1. AlCuCr (space group P4/nmm, tetragonal): DFT (r2SCAN) total magnetic moment per atom 0.00 Bohr magnetons per atom
2. Cd2Si2AsP3 (space group C2, monoclinic): hybrid DFT (HSE06) calculated smallest direct gap 1.91 eV, calculated E_g (with SOC) 1.89 eV
3. BABF (space group P6_3/m, hexagonal): an estimate of Ce³⁺'s light (r2SCAN+U ΔSCF and a learned potential's force constants) estimated Stokes shift for trivalent cerium 0.28 eV, estimated FWHM of each of the two Ce³⁺ emission bands at 300 K 208 meV
4. BeSiP2 (space group I-42d, tetragonal): hybrid DFT (HSE06) average volume per atom 16.6 A^3/atom
5. CaPt6Ga4 (space group P-6m2): DFT (r2SCAN) formation energy -0.81 eV atom⁻¹
6. Cr5CsS8 (space group C2/m, monoclinic), (001)-oriented surface: DFT (r2SCAN) adsorption energy of intact H2 (r²SCAN) -0.09 eV
7. Al3NiTm3Si2 (space group P-62m, hexagonal): r2SCAN+rVV10 average volume per atom 17.9 A^3/atom
8. BiSc2Te (space group Pbcm, orthorhombic), (230)-oriented surface: DFT (r2SCAN) work function Φ 3.78 eV
9. pyrochlore Mn2Y2O7, (211)-oriented surface: HSE06, as a correction to r2SCAN+rVV10 (remark: a learned potential puts a cut that couldn't be used 0.44 J/m² lower) IP (HSE06) 6.71 eV, E_vac − E_CBM (HSE06, most stable face) 3.95 eV
10. Cu4TmLi (space group F-43m, cubic): DFT (r2SCAN) average volume per atom 14.4 A^3/atom
11. Zr3GeSi (space group Cmmm): DFT (r2SCAN) formation energy -0.91 eV atom⁻¹
12. CdMg4Te5 (space group P3m1, trigonal): DFT (r2SCAN) D_calc 4.13 g/cc, signed distance to the hull of all other phases (positive above) 1 meV atom⁻¹, cohesive energy of the solid 2.89 eV atom⁻¹